DFT results

- Mg2PBr (P-6m2): SevenNet-0 (machine-learned potential) enthalpy of formation -0.79 eV/atom
- Cd6SnSe7 (I4/mmm): PET-OMat-S (machine-learned potential) enthalpy of formation -0.47 eV/atom